Calculated properties

interfacial P in the Mo(110)/Ta-TaN(0001) coincidence interface (Ta-terminated TaN, WC structure type), one solute per 1.05 nm² of interface, lattice-matched at 15:14 surface cells with a 0.4° twist, mismatch strain of 1.4% and -0.7% taken up by TaN by r2SCAN (remark: not checked against measurements; an idealized interface, with no sites tried inside the TaN) -> segregation energy at the preferred site with respect to the substitutional position in bulk Mo (negative = exothermic) -0.63 eV
oxygen vacancy in amorphous In–Ga–O (In:Ga = 2:1), N = 180 atoms, sample 4 by HISS + transition-state theory with r²SCAN prefactors (remark: a learned potential made the glass; not checked against measurements; the highest saddle's energy is only estimated) -> log10 of the defect diffusivity in cm²/s, charge +2, 100 °C -24.5, log10 of the defect diffusivity in cm²/s, charge +2, 200 °C -19.5, log10 of the defect diffusivity in cm²/s, charge +2, 300 °C -16.2, log10 of the defect diffusivity in cm²/s, charge +2, 400 °C -13.9
2H-WSe2 (P63/mmc), Cl on Se's site next to Cl on Se's site, 2H polytype, at the measured lattice, charge 0, atom: Cl with 3 W at 2.52 to 2.53 Å and 6 Se at 3.24 to 3.25 Å, part of the defect by r²SCAN ΔSCF (remark: such values missed their lab check, which had only other elements) -> Cl 2p core-level binding energy shift relative to substitutional Cl on the Se site in charge state +1 -1.27 eV, Cl 2p initial-state CLS vs. Cl_Se (q = +1) -1.05 eV, final-state contribution to the Cl 2p core-level shift relative to Cl on the Se site in charge state +1 -0.22 eV
gaseous TaCpCl4, name: tetrachloro(cyclopentadienyl)tantalum by binary-encounter-Bethe (BEB) theory on Hartree-Fock orbitals with an ωB97M-V threshold (remark: not checked against measurements; Hartree-Fock's electronic state may differ from DFT's) -> total EI cross section (12 eV) 0.730 Å², total EI cross section (15 eV) 3.45 Å², total EI cross section (20 eV) 9.39 Å², total EI cross section (30 eV) 17.7 Å², total EI cross section (50 eV) 24.5 Å², total EI cross section (70 eV) 25.9 Å²